{"compound": "4H-SiC", "system": "F–C defect pair (F_C–C_Si), on h-site Si and k-site C, then h-site C and h-site Si after taking an electron, spin moment 1 μB for charge -2 and 0 μB for charge -3, metastable state at charge -3", "method": "DD-r2SCAN", "remark": "one charge is never the lowest (negative U)", "configuration coordinate displacement ΔQ for the -2/-3 transition [amu^½ Å]": 1.53, "maximum ionic displacement between the -2 and -3 charge states [angstrom]": 0.28}